Simulation summary

formula  symmetry  case  functional  VBM depth below vacuum [eV]
orthorhombic BiCl₄Tl(010) surface  Cmmm, No. 65  15.2 Å film  LDA  6.47